formula & space group & method & result \\
\hline
CaSr$_2$Ba$_3$Si$_2$Cl$_4$ & #5 & PET-OMat-S (machine-learned potential) & enthalpy of formation -1.5 eV/atom \\
cubic perovskite cesium magnesium chloride & - & DFT-LDA & m$_e$* 0.36 m_e \\